At the LAK level, Cs2N3Br(1 0 0) surface (P4/mbm) (t_film = 12.5 Å) (remark: doubtful: it includes the strain energy of another functional's geometry) shows an E_surf of 0.22 J/m^2.
According to DFT-PBEsol, Sn substituting for As (SnAs) (site 2 of 3) in Ga5Al2PAs6 (I-4m2) (on 1 of 12 sublattice sites) has a calculated largest E_g near the Fermi energy of 0.359 eV and a calculated energy separation between the highest filled and lowest empty states of 0.000 eV.